## ZrO2 (polar orthorhombic Pca2₁) doped with Sr on 6.25% of the cation sublattice and charge-balanced by vacancies on 3.12% of O sites, no applied stress, one SQS realization with cell contents Zr30Sr2O62
r2SCAN+rVV10 results
remark: not checked against measurements
B_H: 191 GPa
polycrystalline shear modulus in the Hill approximation: 93 GPa

## polar orthorhombic HfO2 (space group Pca2_1) with 6.25% of the cations replaced by Si and 6.25% by Ce, no applied stress, one SQS realization with cell contents Hf28Si2Ce2O64
r2SCAN+rVV10 results
remark: not checked against measurements
B_H: 183 GPa
polycrystalline shear modulus in the Hill approximation: 89 GPa

## O-deficient orthorhombic Pca2_1 Hf0.75Zr0.25O2 with uncompensated vacancies on 1.56% of the O sites, no applied stress, one SQS realization with cell contents Hf24Zr8O63
DFT (LDA) results
remark: not checked against measurements
B_H: 230 GPa
polycrystalline shear modulus in the Hill approximation: 116 GPa

## O-deficient orthorhombic Pca2_1 Hf0.75Zr0.25O2 with uncompensated vacancies on 3.12% of the O sites, no applied stress, one SQS realization with cell contents Hf24Zr8O62
DFT (PBEsol) results
remark: not checked against measurements
B_H: 209 GPa
polycrystalline shear modulus in the Hill approximation: 107 GPa

## polar o-phase Hf0.5Zr0.5O2 (Pca2_1) doped with Sc on 6.25% of cation sites, with 1.56% of the O sites vacant for charge compensation and a further 1.56% vacant uncompensated, no applied stress, one SQS realization with cell contents Hf15Zr15Sc2O62
DFT (LDA) results
remark: not checked against measurements
B_H: 223 GPa
polycrystalline shear modulus in the Hill approximation: 106 GPa

## polar orthorhombic (Pca21) Hf0.5Zr0.5O2 with uncompensated vacancies on 6.25% of the O sites, stress-free, one quasi-random Hf16Zr16O60 cell
DFT (PBEsol) results
remark: not checked against measurements
B_H: 194 GPa
polycrystalline shear modulus in the Hill approximation: 102 GPa

## polar orthorhombic (Pca21) ZrO2 with Lu on 6.25% of the cation sites and Ta on 6.25% of the cation sites, stress-free, one quasi-random Zr28Lu2Ta2O64 cell
DFT (LDA) results
remark: not checked against measurements
B_H: 223 GPa
polycrystalline shear modulus in the Hill approximation: 109 GPa

## Hf0.25Zr0.75O2:Gd (12.5 cat%) in the monoclinic P21/c phase with compensating V_O on 3.12% of sites, no applied stress, one SQS realization with cell contents Zr21Hf7Gd4O62
r2SCAN+rVV10 results
remark: not checked against measurements
B_H: 180 GPa
polycrystalline shear modulus in the Hill approximation: 86 GPa

## polar orthorhombic (Pca21) ZrO2 with Al on 3.12% of the cation sites, Gd on 3.12% of the cation sites and compensating vacancies on 1.56% of the O sites, stress-free, one quasi-random Zr30AlGdO63 cell
DFT (LDA) results
remark: not checked against measurements
B_H: 212 GPa
polycrystalline shear modulus in the Hill approximation: 98 GPa

## polar orthorhombic HfO2 (space group Pca2_1) with 6.25% of the cations replaced by In and 6.25% by Nb, no applied stress, one SQS realization with cell contents Hf28In2Nb2O64
DFT (r2SCAN) results
remark: not checked against measurements
B_H: 209 GPa
polycrystalline shear modulus in the Hill approximation: 112 GPa

## polar orthorhombic ZrO2 (space group Pca2_1) with 6.25% of the cations replaced by Ba and 6.25% by W, no applied stress, one SQS realization with cell contents Zr28Ba2W2O64
hybrid DFT (HSE06) results
remark: not checked against measurements; the polar phase is strongly distorted; uncertain, as one strain is very soft
B_H: 136 GPa
polycrystalline shear modulus in the Hill approximation: 62 GPa

## polar orthorhombic (Pca21) HfO2 with Gd on 6.25% of the cation sites and Nb on 6.25% of the cation sites, stress-free, one quasi-random Hf28Gd2Nb2O64 cell
DFT (PBEsol) results
remark: not checked against measurements
B_H: 212 GPa
polycrystalline shear modulus in the Hill approximation: 107 GPa